Calculated properties

clean (0001) facet of Ru, reaction C3H7O* + H2O → iPrOH + OH* at a full inhibitor layer of isopropanol (bound by iPrOH → C3H7O* + ½ H2; 3.8 per nm²), cell footprint 1.57 nm², gas pressure set to 10 Pa / transition-state theory on rev-vdW-DF2//r2SCAN+rVV10 (remark: r2SCAN+rVV10 missed its lab check on layers' densities and losses; a lower path may exist; a structure isn't fully relaxed; includes a rearrangement of the surface) / Arrhenius Ea of the reaction from the adsorbed state at 250 °C 0.63 eV / log10 of the first-order rate constant for reaction of the adsorbed species, in s⁻¹, at 250 °C 7.1
α-cristobalite SiO2(101) with 4.9 Cl per nm², tetrakis(ethylmethylamido)hafnium adsorbed, 1.63 nm² cell / r2SCAN+rVV10 / shortest adsorbate–surface Hf–Cl distance (Hf of the adsorbate, Cl of the surface) 3.87 Å / adsorbate net charge from Bader analysis 0.02 e
bare W(110), reaction ZrCp(NMe2)3 → Zr(C5H5)(NMe2)2* + NMe2* (ZrCp(NMe2)3 = (cyclopentadienyl)tris(dimethylamido)zirconium) at a full inhibitor layer of (dimethylamino)trimethylsilane (bound by SiMe3(NMe2) → SiC5H14N* + ½ H2; 2.0 per nm²), 1.48 nm² cell / r2SCAN+rVV10 (remark: not checked against measurements; a product has no bond to the surface, and might desorb; the inhibitors move aside, over an unknown barrier) / adsorbed-product state energy with respect to the isolated reactants 0.57 eV
a-HfO₂ slab with 6.7 surface OH per nm², reaction [C6H5N]H* + ZrCp(NMe2)3 → [C6H5N]Zr(C5H5)(NMe2)2* + HNMe2 (ZrCp(NMe2)3 = (cyclopentadienyl)tris(dimethylamido)zirconium) at a full inhibitor layer of aniline (bound by aniline + OH* → C6H6N* + H2O; 4.2 per nm²), 1.19 nm² periodic slab model / r2SCAN+rVV10 (remark: not checked against measurements; from a constrained structure, not a true saddle; one patch of a glass that a learned potential made) / transition-state energy relative to the separated reactants 2.69 eV / ΔE‡ (from the adsorbed state) 3.43 eV
bare TiN(100) slab, (ethylcyclopentadienyl)(pyrrolyl)ruthenium adsorbed on a full inhibitor layer of butanethiol (bound by BuSH → C4H9S* + ½ H2; 5.6 per nm²), cell footprint 1.78 nm², gas pressure set to 10 Pa / transition-state theory on optB88-vdW//r2SCAN+rVV10 (remark: not checked against measurements; its electronic state is in doubt; the reference layer relaxed to a lower form; with estimated vibrations) / log10(equilibrium coverage) of the molecularly adsorbed species at 250 °C, as a fraction of sites and with reactions neglected -9.1
bare Cu(111), reaction MoO2(acac)2 → MoO2(acac)* + acac* (MoO2(acac)2 = bis(acetylacetonato)dioxomolybdenum), 1.48 nm² cell / RPBE//r2SCAN+rVV10 (remark: not checked against measurements) / annealed-surface reaction energy, separated reactants to adsorbed products 1.93 eV